tetragonal AgCuZnSiTe₄ (I4̄, no. 82) | HSE06 | energy of formation: -0.28 eV/atom
monoclinic Tb₄C₂N (C2/m, no. 12) | r²SCAN (remark: 4f moments left out; the magnetic order is undecided) | largest atomic moment: 0.04 μB | magnetisation: 0.09 T | size of the spin polarisation at Fermi level: 71 %
TbVO4 (I41/amd) | r²SCAN | energy of formation: -3.31 eV/atom
ZnIn2GeN4 (I-42m) | Boltzmann equation in r2SCAN+rVV10 | share of the lattice thermal conductivity that is tunnelling between modes at 300 K by the Boltzmann equation in r2SCAN: 0.39 % | ratio of the best direction's lattice thermal conductivity to the worst's at 300 K by the Boltzmann equation in r2SCAN: 1.04 | lattice thermal conductivity in its worst direction at 300 K by the Boltzmann equation in r2SCAN: 40.23 W/(m K) | mean width of the phonons, as a share of their frequency, at 300 K by the Boltzmann equation in r2SCAN: 0.71 % | mean lattice thermal conductivity at 300 K by the Boltzmann equation in r2SCAN: 41.36 W/(m K)
Sr2Cu3O4Cl2 (I4/mmm) | r²SCAN | shear modulus: 32 GPa | Young's modulus: 83 GPa
chalcopyrite BeSiAs2 (I-42d) | r2SCAN+rVV10 | lattice thermal conductivity in its best direction at 300 K by the Boltzmann equation in r2SCAN: 129.43 W/(m K)
hexagonal Ti₃GeN₂ (P6₃/mmc, no. 194) | r²SCAN | root-mean-square Fermi velocity: 3.68 10⁵ m/s | plasma frequency along a: 3.67 eV | plasma frequency along b: 3.67 eV | plasma frequency along c: 3.44 eV
hexagonal lutetium manganese gallium silicide (Lu₃Mn₃Ga₂Si) (P6̄2m, no. 189) | r²SCAN | energy of formation: -0.54 eV/atom
orthorhombic hafnium tantalum carbide (HfTa₂C₃) (Immm, no. 71) | r²SCAN | net moment: 0.00 μB/atom
monoclinic Rb₂OsO₂F₄ (C2/m, no. 12), element: F, hole: whole | r2SCAN, with a whole hole | first inflection of the F K edge with a whole hole: 684.8 eV | first peak of the F K edge with a whole hole: 685.2 eV | cross-section at the first peak of the F K edge with a whole hole: 0.618 Mb | tallest peak of the F K edge with a whole hole: 685.2 eV
AgZnGaTe3 (I-42d), (001) surface | r²SCAN | surface energy: 0.36 J/m2
orthorhombic TiW₃ intermetallic (Immm, no. 71) | r²SCAN | energy of formation: -0.06 eV/atom